First-principles data

[RPBE] diffusion of P along the Σ9 (221)[11̄0] symmetric tilt grain boundary of fcc Ir (remark: the same calculation in r2SCAN missed its lab check): energy barrier for migration along [11̄0] of the pair formed by P on an Ir site and an Ir vacancy = 1.33 eV, energy barrier for migration along [114̄] of the pair formed by P on an Ir site and an Ir vacancy = 1.42 eV, migration activation energy E_m of interstitial(cy) P parallel to [11̄0] = 0.74 eV, migration activation energy E_m of interstitial(cy) P parallel to [114̄] = 3.68 eV